First-principles data

We ran vdW-DF-C09 on NiCu2 (space group I4/mmm) (uniaxial strain ∥ [110]: -2.4%) and found that its lowest Γ-point phonon frequency excluding acoustic modes (imaginary reported as negative) is 160.2 1/cm.

When Ba3NiO4 (space group R-3c) (uniaxial strain ∥ [11-20]: +2.4%) is calculated with rigid-ion Morse (force field), the lowest Γ-point phonon frequency excluding acoustic modes (imaginary reported as negative) is 40.74 1/cm.

When NaGaSTe (space group Cc) (keeping the AgGaSTe lattice) is calculated with MACE-MPA-0+D3(BJ) (machine-learned potential), the lowest Γ-point phonon frequency excluding acoustic modes (imaginary reported as negative) is 40.75 1/cm.

We ran PET-OMat-S (machine-learned potential) on TiPdAuIn (space group F-43m) and found that its lowest Γ-point phonon frequency excluding acoustic modes (imaginary reported as negative) is 80.49 1/cm.

We ran r²SCAN on AuNi2In (space group I-4m2) and found that its lowest Γ-point phonon frequency excluding acoustic modes (imaginary reported as negative) is 118.7 1/cm, its phonon-limited in-plane resistivity ρab at 300 K is 10.56 micro-ohm cm, its phonon-limited electrical resistivity ρc at 300 K is 6.046 micro-ohm cm, its electron-phonon coupling constant λ is 0.183 and its electronic mean free path ℓ at 300 K is 12.49 nm.

We ran r²SCAN on HfThCl8 (space group I-4m2) and found that its lowest Γ-point phonon frequency excluding acoustic modes (imaginary reported as negative) is 33.26 1/cm.

We ran GGA-PBEsol on K2CaCdSb2 (space group P-4m2) and found that its lowest Γ-point phonon frequency excluding acoustic modes (imaginary reported as negative) is 71.00 1/cm.

When MgCdS2 (space group R3m) (under 3 GPa pressure) is calculated with GGA-PBEsol, the lowest Γ-point phonon frequency excluding acoustic modes (imaginary reported as negative) is 49.71 1/cm, the lattice thermal conductivity at 300 K, averaged over x, y and z is 8.406 W/(m K), the lattice thermal conductivity perpendicular to the c axis at 300 K is 9.332 W/(m K), the lattice contribution to the c-axis thermal conductivity at 300 K is 6.554 W/(m K) and the isotopically pure lattice thermal conductivity κ_pure at 300 K, averaged over x, y and z is 8.607 W/(m K).